Calculations on cubic TaAlMg$_2$O$_6$ (space group Fm$\bar{3}$m, #225) with PBE yield a volume of 11.1 Å³ per atom. Calculations on tetragonal Pt$_2$Co$_2$Fe (space group I4/mmm, #139) (lattice fixed to that of FeCo$_2$Ni$_2$) with PBEsol yield a computed E$_{gap}$ of 0.00 eV. Calculations on rhombohedral Nb$_2$Zr$_2$HfN$_5$ (space group R3m, #160) with PET-OMAD-S (machine-learned potential) yield a volume of 11.2 Å³ per atom. Calculations on monoclinic Zn$_6$MgO$_7$ (space group Cm, #8) with RPBE (remark: doubtful: it includes the strain energy of another functional's geometry) yield a ΔE$_f$ of -1.52 eV per atom. With PBEsol+U, we obtain for rhombohedral FeMnC$_2$O$_6$ (space group R$\bar{3}$, #148) a maximum site-projected spin moment of 4.657 μB. With LAK, we obtain for trigonal Sn$_2$AuPd (space group P$\bar{3}$m1, #164) a volume of 22.9 Å³ per atom. With r2SCAN, we obtain for trigonal Cr$_3$CuYO$_8$ (space group P3m1, #156) a net spin moment of 0.61 μB per atom. Calculations on orthorhombic ordered CsBaCl$_{1.5}$Br$_{1.5}$ (space group Pmm2, #25) (lattice fixed to that of Cs$_2$Pb$_2$Cl$_3$Br$_3$) with r2SCAN (remark: doubtful) yield a hole eff. mass (directional harmonic avg.) of 1.120 m₀. Calculations on an isolated sheet of WTe$_2$ with rev-vdW-DF2 yield an average in-plane Young's modulus Y$_{2D}$ of 88.43 N/m. Calculations on trigonal In$_2$BiScO$_6$ (space group P$\bar{3}$m1, #164) with PBEsol yield a ΔE$_f$ of -1.94 eV per atom. Calculations on monoclinic InSc$_5$N$_6$ (space group C2/m, #12) (+3% biaxial strain in (001), no Poisson relaxation) with PBEsol yield a computed minimum vertical band gap of 0.904 eV. Calculations on KBi2 (space group Fd-3m) with PBEsol (remark: doubtful) yield an electronic density of states near the Fermi level (within about 0.2 eV) of 0.627 states/eV per atom. With r²SCAN+rVV10, we obtain for T′-PdLa$_2$O$_4$ (space group I4/mmm, #139) (remark: doubtful) an electronic density of states near the Fermi level (within about 0.2 eV) of 0.265 states/eV per atom. With rigid-ion Morse (force field), we obtain for orthorhombic ordered Mg$_{0.5}$Zn$_{0.5}$O (space group Pmn2$_1$, #31) a volume of 11.8 Å³ per atom. Calculations on cubic GaAgC (space group F$\bar{4}$3m, #216) with PET-OMAD-S (machine-learned potential) yield a ΔE$_f$ of 1.08 eV per atom. Calculations on an isolated sheet of MoTe$_2$ (+6% in-plane biaxial strain) with LDA yield an electronic density of states near the Fermi level (within about 0.2 eV) of 0.424 states/eV per atom. Calculations on orthorhombic Sn$_2$PbBaO$_6$ (space group Pmm2, #25) (under 4 GPa) with PBE yield a volume of 14.1 Å³ per atom. Calculations on an isolated sheet of AlBSb$_2$ with r2SCAN yield an IP of 5.00 eV. When HfN (cubic, Fm-3m) is measured, the formation enthalpy is -88.24 kcal/mol. With RPBE, we obtain for hexagonal HfN (space group P6$_3$mc, #186) a ΔE$_f$ of -1.33 eV per atom. Calculations on SnGe2Te3 (space group Cm) (-3% biaxial strain in the (100) plane) with PBE yield a lattice parameter along the a axis of 19.29 Å, a b-axis length of 4.188 Å, a lattice parameter c of 4.377 Å, a density of 6.201 g/cm3, an avg. NN distance r$_{NN}$ of 2.865 Å and a shortest Te nearest-neighbour distance of 2.806 Å. With PBEsol, we obtain for Na4TiP2O9 (space group Cmme) (-1% uniaxial strain along [001]) (remark: without LO-TO splitting) a highest phonon wavenumber at q = 0 (without LO–TO splitting) of 1161 cm⁻¹. Calculations on orthorhombic ordered Sn$_{0.125}$Ge$_{0.875}$ (space group Amm2, #38) with PBEsol yield a volume of 24.4 Å³ per atom. With MACE-MPA-0 (machine-learned potential), we obtain for tetragonal MoTiHfN$_3$ (space group I4mm, #107) a G$_{VRH}$ of 109.7 GPa, an isotropic Young's modulus in the Voigt–Reuss–Hill (VRH) scheme of 290.3 GPa, an elastic constant C$_{11}$ of 469.5 GPa, an elastic constant C$_{12}$ of 253.5 GPa, an elastic constant C$_{13}$ of 172.1 GPa and an elastic constant C$_{33}$ of 367.5 GPa. Calculations on CaV2O6 (space group C2/m) with BLYP (remark: doubtful) yield a m$_e$* of 5.19 m₀. Experimentally, BaBr2 (orthorhombic, Pnma) has a density of 4.781 g/cm³ (298 K). With PBE, we obtain for hexagonal BaBr2 (space group P-62m) a density of 4.719 g/cm3, an avg. NN distance r$_{NN}$ of 3.333 Å, a lattice parameter along the a axis of 8.575 Å, a lattice parameter c of 4.925 Å and an average first-shell bond length around the Br site of 3.613 Å. With MACE-MPA-0+D3(BJ) (machine-learned potential), we obtain for ScY2AlO6 (space group P-6m2) an elastic constant C$_{44}$ of 97.76 GPa, a VRH Poisson's ratio of 0.311, a polycrystalline longitudinal sound velocity of 7.407 km s⁻¹, a polycrystalline transverse sound velocity of 3.877 km s⁻¹ and a Debye temperature Θ$_D$ from the average sound velocity of 552.9 K. With PBE, we obtain for orthorhombic NiSi (space group Pnma, #62) an electronic density of states near the Fermi level (within about 0.2 eV) of 0.265 states/eV per atom. With PBE, we obtain for rhombohedral CoGe (space group R$\bar{3}$m, #166) (+1% biaxial strain in (11$\bar{2}$0), no Poisson relaxation) an electronic density of states near the Fermi level (within about 0.2 eV) of 0.830 states/eV per atom, a mean Fermi speed of 3.471 10⁵ m/s, a DOS spin polarization near E$_F$ of -24.26 % and a maximum site-projected spin moment of 0.334 μB. With MACE-MPA-0 (machine-learned potential), we obtain for tetragonal PbSnBa$_2$O$_6$ (space group P4/mmm, #123) a bulk modulus B$_0$ of 113 GPa. Calculations on orthorhombic ordered W$_{0.75}$Mo$_{0.25}$Se$_2$ (space group Imm2, #44) (-2.25% biaxial strain in (010), no Poisson relaxation) with PBE+D3(BJ) yield a strain energy of 15.81 meV per atom and a ⟨σ$_∥$⟩ (tension positive) of -5.842 GPa. Calculations on trigonal GaIn$_2$AsSb$_2$ (space group P3m1, #156) with rSCAN yield a ΔE$_f$ of -0.26 eV per atom. With PET-OMat-S+D3(BJ) (machine-learned potential), we obtain for monoclinic ordered BiAsSe$_{1.5}$Te$_{1.5}$ (space group Cm, #8) a volume of 28.3 Å³ per atom.